First-principles data

Within r2SCAN, an O atom (bonded to 2 Ga and 1 Zn; to 3 Ga without the defect; 2.70 Å from the defect) at an O vacancy (charge +2; the missing O was bonded to 1 In, 1 Ga and 2 Zn; nearest metals Zn at 2.1 Å, Zn at 2.3 Å, In at 2.5 Å, Zn at 3.0 Å and Ga at 3.1 Å) in amorphous InGaZnO4 (cooled at 3 K/ps) (remark: not checked against measurements; a learned potential made the glass; includes a lasting rearrangement of the glass; without the cell's charged background, about 0.2 eV higher per unit of positive charge; with the core hole its sign may differ) is found to have an O 1s binding energy shift without final-state effects, relative to the O average in the defect-free film of 0.34 eV and an initial-state chemical shift of the O 1s XPS binding energy from the same atom's defect-free value of 0.53 eV.